{"compound": "SrGa2S4", "space_group": "No. 66", "system": "holes", "method": "r2SCAN with spin–orbit coupling", "Seebeck coefficient α for a doping density of 1e+18/cm³ at 300 K [μV/K]": 633, "Seebeck coefficient α for a doping density of 1e+19/cm³ at 300 K [μV/K]": 435, "Seebeck coefficient α for a doping density of 1e+20/cm³ at 300 K [μV/K]": 242, "Seebeck coefficient α for a doping density of 1e+21/cm³ at 300 K [μV/K]": 74}
{"compound": "ordered ZnTe0.5Se0.5", "space_group": "No. 122", "method": "r2SCAN+rVV10", "average linear thermal expansion coefficient at 300 K [ppm/K]": 7.6, "mean CLTE, 300 K to 1000 K [ppm/K]": 8.1, "direction-averaged linear thermal expansivity at 300 K from a full quasi-harmonic calculation [ppm/K]": 8.0, "average Gruneisen parameter at 300 K": 0.86, "thermal pressure coefficient at 300 K [MPa/K]": 1.3, "volumetric expansion from zero-point vibrations relative to the static lattice [% of volume]": 0.38}